First-principles data

formula & symmetry & theory & mean Bader basin volume (Nb) [Å³] & mean Bader basin volume (Ni) [Å³] & mean Bader basin volume (Ru) [Å³] \\
\hline
RuNiNb$_{6}$ & Pm-3, no. 200 & r2SCAN meta-GGA & 15.9 & 16.9 & 21.2 \\